Computed values

Within r2SCAN+rVV10, O on Te's site in rhombohedral Bi2Te3 in R-3m (on the 6c site with 3 Bi + 2 Te neighbours at a mean 3.36 Å) is found to have a shortest O–Bi separation, defect charge 0 of 2.30 Å and a distance of the O atom from the lattice site, charge 0 of 1.20 Å.